Calculated properties

Task: estimate the vdW-DF3-opt1 result for the (0 0 1) surface of Ba₂Sr₃Ca₄ (C2/m) (8.6-Å-thick slab).
Answer: workfunction 2.69 eV

Q: What does HISS give for the (101̄0) surface of Co₃Ni (P6₃/mmc) (8.5-Å-thick slab) (remark: doubtful: the cells may be in different spin or electronic states, so their differences needn't come from the stated change)?
A: The workfunction is 4.45 eV.

Q: What does WC give for a (001) film of TiGe (about 9 Å thick)?
A: The workfunction is 3.77 eV.

Task: estimate the DFT-LDA result for the (0 0 1) surface of ordered RuGe₀.₅Si₀.₅ (P2₁) (4.8-Å-thick slab).
Answer: workfunction 4.93 eV

Q: What does HSE give for the (1 0 0) surface of IrPdZnSn (I4̄m2) (8.3-Å-thick slab)?
A: The workfunction is 4.45 eV.

Q: What does TM give for the (0 0 1) surface of CaAuAl₂ (Cmcm) (3.5-Å-thick slab)?
A: The workfunction is 3.90 eV.

Q: What does HSE give for a thin film exposing the (101) face of Sc₃Ru₂Pt (roughly 12 Å in thickness, a {310} face of the cubic parent, outermost ruthenium substituted with iron)?
A: The workfunction is 3.19 eV.

Q: What does r²SCAN+D3(BJ) give for a 2D slab of TiSTe (P2/m) (2-layer)?
A: The workfunction is 5.19 eV.